DFT results

## isolated W adatom on Ir(111) under 1.5% biaxial compressive strain
r2SCAN+rVV10 results
adatom–Ir bond length (shortest) at the lowest-barrier diffusion transition state: 2.28 angstrom
adatom height at the transition state of the easiest hop, relative to the clean surface's outermost atom: 1.79 angstrom
Bader charge at the saddle point of the lowest-barrier hop: 0.83 e
magnitude of the Hirshfeld atomic spin population N↑ − N↓ of the adatom at the easiest hop's saddle point: 0.00 μB